Computed values

formula & space group & case & functional & remark & result & experiment \\
\hline
tetragonal VNbCu$_{6}$Te$_{8}$ & P$\bar{4}$2m & W-for-Nb substitution & r2SCAN+rVV10 with HSE06 band edges & further charges may be stable & transition level above valence band (+1/0) 1.16 eV; transition level below conduction band (+1/0) 0.19 eV & - \\
wurtzite GaN & P63mc & F on N's site next to interstitial H & HSE06 & - & transition level above valence band (+3/+1) 1.18 eV; transition level below conduction band (+3/+1) 2.02 eV & - \\
tetragonal CuYOSe & P4/nmm & Zr-for-Y substitution & DD-RSH-CAM & - & transition level above valence band (+1/0) 2.33 eV; transition level below conduction band (+1/0) 0.68 eV; transition level above valence band (0/-1) 2.70 eV; transition level below conduction band (0/-1) 0.31 eV & - \\
scheelite-type potassium pertechnetate & I4$_{1}$/a & O monovacancy & DD-RSH-CAM & further charges may be stable & transition level above valence band (+2/+1) 2.84 eV; transition level below conduction band (+2/+1) 4.27 eV; transition level above valence band (+1/0) 4.24 eV; transition level below conduction band (+1/0) 2.88 eV & - \\
Ag2CdSnSeS3 & Cm & F on S's site, site 2a at 0.86 0 0.72 & r2SCAN+rVV10 with HSE06 band edges & - & transition level above valence band (+1/-1) 0.92 eV; transition level below conduction band (+1/-1) 0.21 eV & - \\
monoclinic Sr$_{5}$Ge$_{2}$N$_{6}$ & C2/c & C-for-N substitution, Wyckoff position 8f (0.22, 0.07, 0.44) & r2SCAN with HSE06 band edges & - & transition level above valence band (+1/0) 0.23 eV; transition level below conduction band (+1/0) 2.28 eV; transition level above valence band (0/-1) 1.44 eV; transition level below conduction band (0/-1) 1.07 eV & - \\
β-beryllium oxide & - & Li-for-Be substitution & r2SCAN with HSE06 band edges & further charges may be stable & transition level above valence band (0/-1) 1.94 eV; transition level below conduction band (0/-1) 7.20 eV & - \\
wurtzite indium phosphide & - & Mg-for-In substitution & DD-RSH-CAM & - & transition level above valence band (0/-1) 0.06 eV; transition level below conduction band (0/-1) 1.48 eV & InP (F-43m): defect level above the valence band = 41 meV (for Mg, acceptor), defect level above the valence band = 41 meV (for Mg, shallow acceptor) \\
monoclinic ZnGeAsP & Cc & Sb-for-Ge substitution & HSE06 & - & transition level above valence band (+1/0) 1.39 eV; transition level below conduction band (+1/0) 0.21 eV; transition level above valence band (0/-1) 1.58 eV; transition level below conduction band (0/-1) 0.03 eV & - \\
Ruddlesden–Popper Sn$_{2}$Ba$_{3}$O$_{7}$ & - & Ba monovacancy, site multiplicity 4, Wyckoff letter e, coordinates 0 0 0.19 & r2SCAN with HSE06 band edges & further charges may be stable & transition level above valence band (-1/-2) 1.10 eV; transition level below conduction band (-1/-2) 2.44 eV & - \\
monoclinic zirconium dioxide & - & Zr monovacancy next to a Ti-for-Zr substitution & HSE06 & the host may rearrange around Ti_Zr–v_Zr(-2); Ti_Zr–v_Zr can rearrange into a lower defect & transition level above valence band (-2/-4) 2.01 eV; transition level below conduction band (-2/-4) 3.20 eV & - \\
orthorhombic Al$_{5}$As$_{3}$S$_{3}$ & Pmm2 & As interstitial & HSE06 & further charges may be stable & transition level above valence band (+2/+1) 0.18 eV; transition level below conduction band (+2/+1) 2.13 eV; transition level above valence band (+1/-1) 1.42 eV; transition level below conduction band (+1/-1) 0.88 eV & - \\